r2SCAN run on amorphous In-Ga-Zn oxide (In:Ga:Zn = 4:2:3), O atom (bonded to 3 In; to 4 In without the defect; 2.59 Å from the defect) at interstitial H (charge -1; as a hydroxyl; nearest metals Zn at 2.4 Å, In at 2.6 Å, In at 2.6 Å, In at 3.0 Å and In at 3.0 Å) (remark: not checked against measurements; a learned potential made the glass; it may ionize in a larger cell; metals trap two of the electrons, and in HSE06 such forms are almost never as stable as charge +1; includes a lasting rearrangement of the glass; without the cell's charged background, about 0.2 eV higher per unit of positive charge; with the core hole its sign may differ) finished: initial-state O 1s core-level binding energy shift relative to the O average in the defect-free film = -0.41 eV, O 1s binding energy shift in the initial-state approximation, relative to the same atom without the defect = -0.56 eV
r2SCAN run on low-density a-InGaZnO₄ (ρ = 5.53 g/cm³), O atom (bonded to 1 Ga and 2 Zn; to 1 In, 1 Ga and 2 Zn without the defect; 3.33 Å from the defect) at interstitial H (charge -1; as H on metal; nearest metals In at 1.7 Å, Zn at 2.7 Å, In at 2.7 Å, Zn at 3.9 Å and Ga at 3.9 Å) (remark: not checked against measurements; a learned potential made the glass; usually not the lowest form at this charge; includes a lasting rearrangement of the glass; without the cell's charged background, about 0.2 eV higher per unit of positive charge; with the core hole its sign may differ) finished: initial-state O 1s core-level binding energy shift relative to the O average in the defect-free film = 0.18 eV, O 1s binding energy shift in the initial-state approximation, relative to the same atom without the defect = -0.16 eV
r2SCAN run on a-InGaZnO (In:Ga:Zn = 1:1:2), O atom (bonded to 1 Ga and 2 Zn; 3.43 Å from the defect) at interstitial H (charge -1; as a hydroxyl; nearest metals Zn at 2.3 Å, Zn at 2.5 Å, Zn at 2.6 Å, In at 2.9 Å and Zn at 2.9 Å) (remark: not checked against measurements; a learned potential made the glass; it may ionize in a larger cell; metals trap two of the electrons, and in HSE06 such forms are almost never as stable as charge +1; includes a lasting rearrangement of the glass; without the cell's charged background, about 0.2 eV higher per unit of positive charge; with the core hole its sign may differ) finished: initial-state O 1s core-level binding energy shift relative to the O average in the defect-free film = -0.26 eV, O 1s binding energy shift in the initial-state approximation, relative to the same atom without the defect = 0.09 eV
r2SCAN run on amorphous indium zinc oxide with an atomic In:Zn ratio of 1:1, O atom (bonded to 4 In; 3.10 Å from the defect) at an O vacancy (charge +2; the missing O was bonded to 2 In and 1 Zn; nearest metals In at 2.0 Å, In at 2.1 Å, Zn at 2.8 Å, Zn at 3.3 Å and Zn at 3.5 Å) (remark: not checked against measurements; a learned potential made the glass; without the cell's charged background, about 0.2 eV higher per unit of positive charge; with the core hole its sign may differ) finished: initial-state O 1s core-level binding energy shift relative to the O average in the defect-free film = 0.04 eV, O 1s binding energy shift in the initial-state approximation, relative to the same atom without the defect = -0.01 eV
r2SCAN run on amorphous In-Ga-Zn oxide (In:Ga:Zn = 10:1:1), O atom (bonded to 4 In; 3.42 Å from the defect) at interstitial H (charge -1; as H on metal; nearest metals In at 1.8 Å, In at 2.0 Å, Ga at 3.2 Å, In at 3.3 Å and Zn at 3.5 Å) (remark: not checked against measurements; a learned potential made the glass; usually not the lowest form at this charge; without the cell's charged background, about 0.2 eV higher per unit of positive charge; with the core hole its sign may differ) finished: initial-state O 1s core-level binding energy shift relative to the O average in the defect-free film = 0.01 eV, O 1s binding energy shift in the initial-state approximation, relative to the same atom without the defect = -0.11 eV
r2SCAN run on amorphous In-Ga oxide (In:Ga = 2:1), O atom (bonded to 3 In; 3.30 Å from the defect) at an O vacancy holding one H (charge +1; as H on metal; the missing O was bonded to 2 In and 1 Ga; nearest metals In at 2.0 Å, In at 2.1 Å, Ga at 2.8 Å, In at 3.1 Å and Ga at 3.2 Å) (remark: not checked against measurements; a learned potential made the glass; includes a lasting rearrangement of the glass; without the cell's charged background, about 0.2 eV higher per unit of positive charge; with the core hole its sign may differ) finished: initial-state O 1s core-level binding energy shift relative to the O average in the defect-free film = -0.52 eV, O 1s binding energy shift in the initial-state approximation, relative to the same atom without the defect = -0.07 eV
r2SCAN run on a-InGaZnO (In:Ga:Zn = 3:2:1), O atom (bonded to 2 In and 1 Ga; 3.35 Å from the defect) at an O vacancy (charge 0; the missing O was bonded to 2 In and 1 Ga; nearest metals In at 1.8 Å, In at 2.3 Å, Ga at 2.6 Å, Ga at 3.0 Å and Ga at 3.3 Å) (remark: not checked against measurements; a learned potential made the glass; it may ionize in a larger cell; with the core hole its sign may differ) finished: initial-state O 1s core-level binding energy shift relative to the O average in the defect-free film = 0.19 eV, O 1s binding energy shift in the initial-state approximation, relative to the same atom without the defect = -0.01 eV
r2SCAN run on amorphous In-Ga-Zn oxide (In:Ga:Zn = 3:1:1), O atom (bonded to 3 In; 3.08 Å from the defect) at an O vacancy (charge +2; the missing O was bonded to 3 In; nearest metals In at 2.1 Å, In at 2.2 Å, In at 2.3 Å, In at 3.2 Å and In at 3.3 Å) (remark: not checked against measurements; a learned potential made the glass; without the cell's charged background, about 0.2 eV higher per unit of positive charge; with the core hole its sign may differ) finished: initial-state O 1s core-level binding energy shift relative to the O average in the defect-free film = -0.01 eV, O 1s binding energy shift in the initial-state approximation, relative to the same atom without the defect = 0.38 eV